Computed values

With PBEsol, we obtain for a tungsten-on-aluminum substitution (W_Al) in aluminum nitride (charge +1, 2 unpaired electrons) a W–N interatomic distance (3 closest N neighbours) of 1.97 Å, a force constant k of the W–N stretch (3 nearest N atoms) of 17.1 eV/Å², a W–N distance (4th nearest N atom) of 2.09 Å and a bond-stretching force constant k between W and its 4th closest N atom of 9.3 eV/Å².